Q: What does PBEsol ΔSCF on r2SCAN+rVV10 geometries give for a C atom (in C5H5MgO3; bonded to H and 2 C; C-C 1.36 to 1.46 Å) of the adsorbed product of the step O-Mg(C5H5)* + O3 → O-Mg(C5H5O3)* (earlier: MgCp2 binds at O-H and loses Cp as CpH) on MgO with a hydroxylated (111) face carrying bridging OH at an areal density of 13.1 nm⁻² (coverage 1.09 per nm²) (remark: its lab check passed, but had no case like this; the product may have lower forms)?
A: The core-level C 1s binding energy (from the vacuum level of the adsorbate-free surface, calibrated to one measured line) is 287.86 eV.

Task: estimate the harmonic transition-state theory on optB88-vdW//rev-vdW-DF2 result for the elementary step SiF₂I₂* → SiFI₂* + F* at the Co/Si-terminated (110) surface of CoSi₂ (remark: the same calculation in rev-vdW-DF2 missed its lab check on barriers; the path may rise further; only an estimate, as no saddle converged).
Answer: log10 of the forward rate constant in s⁻¹ (200 °C) 11.3, log10 of the forward rate constant in s⁻¹ (300 °C) 11.4, log10 of the forward rate constant in s⁻¹ (400 °C) 11.5, log10 of the backward rate constant in s⁻¹ (300 °C, per site at unit coverages) 4.6 and log10 of the reaction probability per collision from the gas (300 °C) 0.0

Task: estimate the rev-vdW-DF2 result for a single Mg adatom on monolayer 1T-ZrS2 (remark: the same calculation in r2SCAN+rVV10 missed its lab check on barriers).
Answer: hopping diffusion barrier in the easiest direction 0.579 eV

Q: What does r2SCAN ΔSCF on r2SCAN+rVV10 geometries give for a C atom (bonded to 3 H and Pt; C-Pt 2.07 Å) of intact adsorbed Pt(MeCp)Me3 on clean (101̄0) surface of GaN (coverage 1.01 per nm²) (remark: its lab check passed, but had no case like this; partly dissociated, with a bond stretched by over 18%; at best metastable, as a reacted form is lower)?
A: The core-level C 1s binding energy (from the vacuum level of the adsorbate-free surface, calibrated to one measured line) is 289.33 eV.

Task: estimate the HSE06 band edges on the r2SCAN+rVV10 line-up result for an MIM capacitor of t-phase (P42/nmc) HfO₂ (100) with its Ta-terminated TaN(111) top and bottom electrodes shorted (8 cation planes thick, clamped to the polar phase's lattice, pseudocubic indices, fourfold axis in the plane along the polar phase's long axis, rock-salt TaN strained to fit the film, abrupt single-domain model) (remark: this method missed its lab check; an electrode reconstructed).
Answer: electron barrier (mean of both interfaces) 1.25 eV and hole barrier (mean of both interfaces) 5.04 eV

Q: What does PBEsol give for the band of the Si-O stretch of OH bonded to Si (mixed with the motion of the slab's own bonds; 3 modes per cell) at the reacting site before the step O-HfBr3* + H2O → O-HfBr2(OH)* + HBr (earlier: HfBr4 binds at O-H and loses Br as HBr) on SiO₂(101) (α-cristobalite, 4.9 single silanols/nm²) (1.6 nm² cell) (remark: such values missed their lab check in r2SCAN+rVV10)?
A: The harmonic wavenumber (intensity-weighted mean) is 957 cm-1.

Q: What does r2SCAN give for V_O in amorphous In-Sc-O (In:Sc = 5:1 at. ratio) (Fermi level at the conduction band minimum, against ½O2) (remark: a learned potential made the glass; not checked against measurements)?
A: The standard deviation over sites of the formation energy (charge +2) is 0.69 eV.

Q: What does r2SCAN+rVV10 on rescaled PBEsol geometries give for the close-packed A-type ledge, whose riser is a square microfacet, on the (111) face (titanium termination) of TiN [Fm3̄m] (unreconstructed, one layer high, from the vicinal (335) surface with terraces 9.5 Å wide, second lowest-energy edge termination in PBEsol at midway chemical potentials, whose least coordinated atom is Ti with 3 neighbours, with 0.33 more N atoms per period than the crystal and its terraces would have) (remark: run without spin, though a magnetic state lies lower; such dipoles came out smaller than the few measured ones)?
A: The step dipole moment per period (positive if it lowers the work function) is 0.495 D.

Q: What does HSE06 give for In_As close to the HfO₂–InAs(001) interface, InAs In-terminated (8.2 Å into the InAs from interface 1, the upper cation-terminated (001) face of InAs against HfO2, at a site bonded to 4 In) (remark: one site in one model; one charge is only metastable; includes a wider rearrangement of the stack; not converged with the cell's size; this method missed its lab check; includes rebonding)?
A: The vertical level above valence band of InAs (charge +3 to +2) is 0.25 eV, the relaxation energy after the vertical transition (charge +3 to +2) is 0.52 eV, the vertical level above valence band of InAs (charge +2 to +3) is -0.57 eV, the relaxation energy after the vertical transition (charge +2 to +3) is 0.31 eV and the mass-weighted displacement ΔQ between the charge states (+3/+2) is 13.4 amu^½ Å.

Task: estimate the HSE06 result for a substitutional Hf impurity at the Al site complexed with a substitutional Si impurity at the Al site (Hf_Al–Si_Al) in theta-Al₂O₃ (charge +1, spin 1/2, on the Al site with 4 O at a mean 1.77 Å and the Al site with 6 O at a mean 1.93 Å, about Cs symmetry, nucleus: Hf with 6 O at 2.03 to 2.25 Å, part of the defect and with the most spin) (remark: this charge is never the stable one).
Answer: net spin on the atom (in its Voronoi cell) 0.430 electrons, net s spin on the atom (in its PAW sphere) 0.009 electrons, net p spin on the atom (in its PAW sphere) 0.006 electrons and net d spin on the atom (in its PAW sphere) 0.341 electrons

Task: estimate the DLPNO-CCSD(T)/CBS//B3LYP-D4 plus ωB97M-V/SMD solvation result for the Si-O bond-breaking step in wet etching of low-k SiCOH (modeled by the Si(CH₃)F₂-OSiH₃ cluster) by aqueous HF₂⁻ (3 further explicit waters, etchant at 1 mol/L, associative path) (remark: this method missed its lab check; the vibrations don't confirm a saddle).
Answer: Gibbs energy barrier at 25 °C (largest rise from the reactants or any minimum reached first) 53.5 kJ/mol and log10 of the Eyring rate per bond in s⁻¹ (25 °C, 1 mol/L of etchant) 3.4

Task: estimate the HSE06-D3//r2SCAN+rVV10 result for Sn(NMe2)4 adsorbed on fluorinated rutile TiO2(110), with 5.2 terminal F and 5.2 bridging F per nm² (coverage 0.87 per nm², intact) (remark: not checked against measurements; the program warned about an electronic state; the gap nearly closes, so it's sensitive to the cell and method; depends on the slab's thickness; the surface is metastable, as it has a lower form).
Answer: adsorption energy (negative if bound) -0.82 eV

Q: What does harmonic transition-state theory on r2SCAN+rVV10//rev-vdW-DF2 give for CO₂(ads) → CO(ads) + O(ads) on Al/Cu-terminated η2-CuAl(001) in the b < c < a axis setting (remark: the same calculation in rev-vdW-DF2 missed its lab check on barriers)?
A: The log10 of the forward rate constant in s⁻¹ (200 °C) is 3.0, the log10 of the forward rate constant in s⁻¹ (300 °C) is 4.8, the log10 of the forward rate constant in s⁻¹ (400 °C) is 6.2, the log10 of the backward rate constant in s⁻¹ (300 °C, per site at unit coverages) is 6.7 and the log10 of the reaction probability per collision from the gas (300 °C) is 0.0.

Q: What does optB86b-vdW on r2SCAN geometries give for Zn in solid solution in AuAl₂ [Fm3̄m] (rich limits set by the pure elements or spontaneous vacancies, ignoring other compounds) (remark: the same calculation in r2SCAN missed its lab check)?
A: The equilibrium activation energy of diffusion by Al vacancies, from its most stable site (Au-rich) is 1.99 eV and the equilibrium activation energy of diffusion by Al vacancies, from its most stable site (Al-rich) is 2.97 eV.

Task: estimate the rev-vdW-DF2 result for SiH3CH3 adsorbed on Si-terminated tetragonal MoSi2(112) precovered with 6.5 Br per nm² (1.24 nm² cell) (remark: this method missed its lab check on clean surfaces; the surface itself rearranges; the layer has a lower arrangement that the search missed).
Answer: adsorption energy (negative if bound) -0.29 eV and change in adsorption energy from the clean surface (positive if weaker) 0.03 eV

Task: estimate the r2SCAN with HSE06 band edges result for Ba on Ce's site in ceria (CeO2) [Fm-3m] (in the growth that favours it most, with chemical potentials relative to the elements of -4.87 eV for Ba and -8.97 eV for Ce) (remark: not checked against measurements).
Answer: formation energy with Fermi level at valence band top (charge +1) 2.84 eV

Q: What does HSE06 give for a substitutional La impurity at the Hf site complexed with the O vacancy (La_Hf–V_O) in hafnon (HfSiO₄) (charge -2, spin 1/2, about Cs symmetry, nucleus: La with 7 O at 2.32 to 2.62 Å, part of the defect, 3.41 Å from the atom with the most spin) (remark: hardly checked against measurements for such a metal; the isotropic part lacks core polarization)?
A: The isotropic ¹³⁹La hyperfine coupling a is -35.8 MHz and the axial ¹³⁹La hyperfine coupling b (A∥ = a + 2b) is -10.1 MHz.

Task: estimate the ωB97M-V//ωB97X-D3(BJ) result for gaseous CrCp(OH) (name: (cyclopentadienyl)(hydroxo)chromium).
Answer: change in the cation's energy on relaxing from the neutral's geometry -0.58 eV

Task: estimate the HISS result for a substitutional Mg impurity at the Al site (Mg_Al) in rhombohedral perovskite LaAlO₃ (net spin 1 μB at charge 0 and 0 μB at charge -1) (remark: from an extrapolated curve; such values missed their lab check).
Answer: relaxation energy (charge 0, from the geometry of charge -1) 1.02 eV and Huang Rhys factor (charge 0, from the geometry of charge -1) 27

Task: estimate the r2SCAN result for a substitutional C impurity at the N site complexed with a substitutional Zr impurity at the Al site (C_N–Zr_Al) in AlN (charge 0, atom: C with 3 Al at 1.92 Å and 1 Zr at 2.04 Å, part of the defect).
Answer: Bader charge of C (ground state) -2.60 e

Task: estimate the RPBE on r2SCAN geometries result for silicon interstitial in amorphous Ta₄₀W₃₅Si₂₅ (relaxed from the largest voids, mean over sites) (remark: the same calculation in r2SCAN missed its lab check; a learned potential made the glass; the glass settled further at some sites; single hops understate the barrier to diffusion).
Answer: barrier of the easiest single hop 0.98 eV and solution energy at the easiest hop's saddle (against bulk Si) 1.08 eV

Q: What does r2SCAN give for an O atom (bonded to 1 In, 2 Ga and 1 Zn; 3.05 Å from the defect) at interstitial H (charge -1; as a hydroxyl; nearest metals Zn at 2.3 Å, In at 2.5 Å, Zn at 2.6 Å, In at 2.8 Å and In at 2.8 Å) in amorphous In-Ga-Zn oxide (In:Ga:Zn = 2:1:3) (remark: such values missed their lab check; a learned potential made the glass; it may ionize in a larger cell; metals trap two of the electrons, and in HSE06 such forms are almost never as stable as charge +1)?
A: The quadrupole coupling C_Q of ¹⁷O is 1.92 MHz and the field-gradient asymmetry η is 0.88.

Task: estimate the rev-vdW-DF2 result for the reaction SiH3CH3* → CH3* + SiH3* on Ni/Si-terminated NiSi(111) precovered with 1.9 dmap per nm² (1.54 nm² cell, dmap: 1-dimethylamino-2-propoxide) (remark: this method missed its lab check on clean surfaces' barriers; the layer has a lower arrangement that the search missed; a lower path, on which other bonds change too, may exist).
Answer: reverse activation barrier from the separately adsorbed products 2.94 eV and energy of the transition state relative to the gas-phase reactant 1.46 eV

Task: estimate the rev-vdW-DF2//r2SCAN+rVV10 result for the etch step (*N)2Si(OH)2 + H2O(g) → (*N)Si(OH)3 + *NH (H2O breaking the Si-N back bond, with a neighbouring group of the surface as the proton's relay; once the site has reacted with 1 H2O) on β-Si₃N₄(101̄0) (NH₂: 4.5 nm⁻², NH: 4.5 nm⁻²) (1.32 nm² cell) (remark: r2SCAN+rVV10 missed its lab check on barriers).
Answer: activation barrier (from the adsorbed state) 1.88 eV, transition-state energy (relative to the separated reactants) 1.25 eV and reverse barrier 1.44 eV

Q: What does r2SCAN give for Ru2Al3 [I4/mmm] (Os2Al3-type structure, in tension along [110], other stresses relaxed)?
A: The lowest phonon frequency (over a small supercell's wavevectors without the translations, negative if imaginary, at 7.5% tensile strain) is 1.22 THz.

Q: What does PBEsol on rescaled r2SCAN geometries give for an added oxygen atom in amorphous Ru₅₀Zr₅₀ (in one cell, at the most stable site, with nearby atoms Zr 2.08, Zr 2.08, Zr 2.15, Zr 2.40, Zr 2.47 Å away, without zero-point energy) (remark: not checked against measurements; a learned potential made the glass)?
A: The solution energy at the most stable site (per atom, from triplet O2 gas) is -4.64 eV.

Task: estimate the RPBE on r2SCAN geometries result for vacancy-mediated migration of Cu in PtAl₂ [Fm3̄m] (on Al's site, paired with a vacancy of Al) (remark: not checked against measurements; activation energies built on it missed their lab check).
Answer: migration barrier (in all three dimensions) 0.81 eV and top of the highest hop in which the guest moves (above the lowest guest-vacancy pair) 0.56 eV

Task: estimate the rev-vdW-DF2 result for CH₃ on the Si-precovered (14.5 atoms nm⁻²), Si-terminated tetragonal WSi₂(112) surface (1.24 nm² cell) (remark: the surface itself rearranges; an adsorbed state may be short-lived; the search may have missed a lower arrangement of the layer).
Answer: shortest bond from adsorbate C to surface Si 1.89 Å and C-H bond length within the adsorbate 1.10 Å

Q: What does LAK on r2SCAN geometries give for an O atom (bonded to 1 Ga and 2 Zn; 3.76 Å from the defect) at an O vacancy (charge 0; the missing O was bonded to 1 Ga and 3 Zn; nearest metals Zn at 1.4 Å, Zn at 1.8 Å, Zn at 2.1 Å, Ga at 2.2 Å and Ga at 3.5 Å) in amorphous Ga-Zn oxide (Ga:Zn = 1:1) (remark: such values missed their lab check; a learned potential made the glass)?
A: The quadrupole coupling C_Q of ¹⁷O is 4.70 MHz.

Task: estimate the r2SCAN ΔSCF result for an In atom (with a share of the trapped electrons; neighbours O at 2.17, 2.18, 2.18 and 2.33 Å; nearest metal Ga at 2.68 Å; 1.81 Å from the defect) at an O vacancy (charge 0; the missing O was bonded to 1 In, 2 Ga and 1 Zn; nearest metals Ga at 1.8 Å, In at 1.8 Å, Zn at 2.5 Å, Ga at 2.5 Å and Ga at 3.5 Å) in amorphous InGaZnO_x (In/Ga/Zn molar ratio 3/2/1) (remark: not checked against measurements; a learned potential made the glass).
Answer: core-level In 3d binding-energy shift (relative to its element's mean in the defect-free film) -0.07 eV

Q: What does rev-vdW-DF2 give for SiHI2 adsorbed on Si-terminated NbSi2(10-12) precovered with 7.8 CH3O per nm² (1.53 nm² cell) (remark: this method missed its lab check on clean surfaces; the surface itself rearranges; includes a transfer of charge that depends on the cell, and is probably overstated; an adsorbed state may be short-lived; it binds differently on the clean surface)?
A: The change in adsorption energy from the clean surface (positive if weaker) is 1.47 eV.

Task: estimate the harmonic transition-state theory on rev-vdW-DF2 result for the elementary step PtF₆* → PtF₅* + F* on the Cl-precovered (5.7 per nm²) Si-terminated PtSi(011) surface, axes b < a < c (1.58 nm² cell) (remark: this method missed its lab check on clean surfaces' barriers; the surface itself rearranges; the layer rearranges into a higher form than its reference, and a lower one may exist; any barrier to entering the layer is left out; no saddle, as the path falls straight to the products; may be too fast, as any rise to the separated fragments isn't counted; further bonds break past the saddle).
Answer: log10 of the reaction probability per collision from the gas (300 °C, if the layer doesn't block it) 0.0